Calculated properties

formula & system & theory & remark & result \\
\hline
reaction HI* → H* + I* on Ru(0001) precovered with 2.9 tmm per nm² & 1.02 nm² cell, tmm: trimethylenemethane & harmonic transition-state theory on rev-vdW-DF2 & this method missed its lab check on clean surfaces' barriers & log10(k$_1$/s⁻¹), forward step, T = 200 °C 10.1; log10(k$_1$/s⁻¹), forward step, T = 300 °C 10.3; log10(k$_1$/s⁻¹), forward step, T = 400 °C 10.5; base-10 logarithm of the per-site reverse rate constant in s⁻¹ at 300 °C and unit coverages -7.7 \\
amorphous indium zinc oxide with an atomic In:Zn ratio of 1:5 & O atom (bonded to 1 In and 3 Zn; 2.81 Å from the defect) at interstitial H (charge -1; as H on metal; nearest metals Zn at 1.6 Å, Zn at 1.8 Å, Zn at 2.2 Å, Zn at 3.3 Å and Zn at 3.3 Å) & r²SCAN & such values missed their lab check; a learned potential made the glass; usually not the lowest form at this charge; includes a lasting rearrangement of the glass & ¹⁷O quadrupolar coupling constant C_Q -1.70 MHz; η$_Q$ 0.62 \\